Q: What does PBEsol+SOC give for the iridium silicide IrSi2 [Fm-3m, no. 225] (on the lattice of CoSi2)?
A: The D(E) averaged from about 0.2 eV below to about 0.2 eV above EF is 0.246 states/eV per atom and the ⟨vF⟩ is 10.26 10⁵ m/s.